{"formula": "Tb2O2S", "sg": "I4/mmm", "xc": "LDA", "total magnetic moment per atom [Bohr magnetons per atom]": 2.40}
{"formula": "Mn2Ga2Se5", "sg": "P-3m1", "xc": "LDA", "remark": "not the ground state", "total magnetic moment per atom [Bohr magnetons per atom]": 0.88}
{"formula": "L12 CrPt3", "sg": "Pm-3m", "case": "-3% biaxial strain in the (110) plane", "xc": "WC", "total magnetic moment per atom [Bohr magnetons per atom]": 0.67, "experiment": "unstrained CrPt3 (Cu3Au type, Pm-3m): saturation moment per atom = 0.545 μB (0 K, ordered state)"}
{"formula": "Y3TiCo8", "sg": "R3m", "case": "at 2.5 GPa", "xc": "r²SCAN", "remark": "doubtful", "total magnetic moment per atom [Bohr magnetons per atom]": 0.60}